Computed values

When BaRh₂Ge₂As₄ (space group No. 140) is calculated with r²SCAN, the formation enthalpy is -0.48 eV atom⁻¹.

We ran r2SCAN+rVV10 on GeIr2O7 (space group P21/c) and found that its volume per atom is 10.4 Å³ per atom.

When Co₃Ga₄ (space group No. 123) is calculated with r²SCAN, the elastic shear modulus is 84 GPa and the Young's modulus of elasticity is 210 GPa.

We ran r2SCANh on CaHf(BH4)6 (space group Fm-3) and found that its magnetic moment is 0.00 μ_B/atom.